Computed values

According to DFT (r2SCAN), brittle cleavage parallel to the (100) crystallographic plane of cubic Pt in #225 (remark: this method missed its lab check; a lower, probably false magnetic state was set aside; leaves out plastic flow and lattice trapping) has a Griffith critical stress intensity factor K_Ic of 0.82 MPa m^0.5.
At the DFT (r2SCAN) level, cleavage on the (111) plane of Cu in Fm-3m (remark: this method missed its lab check; leaves out plastic flow and lattice trapping) shows a mode I critical stress intensity factor from the Griffith criterion, minimized over crack-front directions of 0.75 MPa m^0.5 and a highest mode-I Griffith critical stress intensity KG among all crack-front directions of 0.77 MPa m^0.5.
At the DFT-PBEsol level, cleavage on the (110) plane of Fe in Im-3m (remark: this method missed its lab check; leaves out plastic flow and lattice trapping) shows a mode I critical stress intensity factor from the Griffith criterion, minimized over crack-front directions of 1.30 MPa m^0.5 and a highest mode-I Griffith critical stress intensity KG among all crack-front directions of 1.38 MPa m^0.5.